{"compound": "MgAg3", "space_group": "Pmmm", "method": "SevenNet-0 (machine-learned potential)", "bulk modulus [GPa]": 78}
{"compound": "La3YO", "space_group": "Pm-3m", "system": "under 2 GPa pressure", "method": "AM05", "remark": "without LO-TO splitting", "highest zone-center phonon frequency [cm-1]": 310}
{"compound": "ZrNiCuSi2", "space_group": "I-4m2", "system": "+2.4% [100] uniaxial strain", "method": "DFT-HSE06", "density of states within about 0.2 eV of the Fermi level [states/eV per atom]": 0.200, "energy relative to the unstrained cell [meV/atom]": 4.920, "uniaxial stress, positive in tension [GPa]": 4.904}
{"compound": "Cd3In3P3SeS2", "space_group": "Cm", "method": "HISS", "bulk modulus [GPa]": 68}
{"compound": "hexagonal Pd2Ge", "system": "+1.8% [0001]/[11-20] shear strain", "method": "DFT-r2SCAN", "lowest optical phonon at the zone centre (negative if imaginary) [cm⁻¹]": 55.17}
{"compound": "chalcostibite CuSbS2", "space_group": "Pnma", "system": "+3.6% uniaxial strain along [100], other dimensions held", "method": "DFT-PBEsol", "lowest optical phonon at the zone centre (negative if imaginary) [cm⁻¹]": 34.22}
{"compound": "P2S3 (diphosphorus trisulfide)", "space_group": "Pnma", "method": "rev-vdW-DF2", "hole mass (harmonic mean over directions) [m_e]": 0.610}
{"compound": "V2TiSiC4", "space_group": "P3m1", "system": "+0.75% [0001] uniaxial strain", "method": "WC", "theoretical band gap [eV]": 0.0}
{"compound": "Cu2InAlSeS3", "space_group": "P1", "method": "DFT (LDA)", "remark": "doubtful: it includes the strain energy of another functional's geometry", "formation energy [eV/atom]": -0.7}
{"compound": "ZrZn", "space_group": "P4/mmm", "method": "DFT (LDA)", "remark": "doubtful", "mean Fermi velocity [10⁵ m/s]": 3.098}
{"compound": "SrZn2AlGe", "space_group": "I4mm", "method": "PBEsol+D3(BJ)", "formation energy [eV/atom]": -0.4}
{"compound": "CaZn3W4O16", "space_group": "P2", "method": "DFT-PBEsol", "remark": "without LO-TO splitting", "highest zone-center phonon frequency [cm-1]": 887}
{"compound": "Si3GeN4O2", "space_group": "P1", "method": "DFT-PBEsol", "formation energy [eV/atom]": -1.5}
{"compound": "NbMo2CN2", "space_group": "Amm2", "method": "DFT-PBEsol", "density of states within about 0.2 eV of the Fermi level [states/eV per atom]": 0.327, "shear modulus (Hill average) [GPa]": 242.6, "Young's modulus (Hill average) [GPa]": 596.1, "Drude plasma energy (mean over directions) [eV]": 4.345, "resistivity times mean free path, ρλ (mean over directions) [10⁻¹⁶ Ω m²]": 12.84, "Poisson's ratio (Hill average)": 0.229}
{"compound": "Zr2NbCN", "space_group": "C2", "method": "DFT-r2SCAN", "density of states within about 0.2 eV of the Fermi level [states/eV per atom]": 0.345}
{"compound": "GeSe2 (germanium diselenide)", "space_group": "I-42d", "method": "PET-MAD-S 1.6+D3(BJ) (machine-learned potential)", "volume [Å³/atom]": 27}